Calculated properties

* threefold-coordinated Si atom with one dangling bond and three C neighbours, near the interface between SiO$_{2}$ and 4H-SiC(11$\bar{2}$0), depth 0.8 Å in 4H-SiC, interface 1: r²SCAN (remark: one site in one model; the same calculation in HSE06 failed its lab check) +1/0 CTL referenced to the 4H-SiC VBM 1.11 eV, 0/-1 CTL referenced to the 4H-SiC VBM 2.42 eV